Simulation summary

## Pb4SO3, sheet
RPBE results
remark: doubtful: the cell and its end members may not have kept one structure
mixing energy relative to isostructural PbO and PbS sheets: 112.8 meV per atom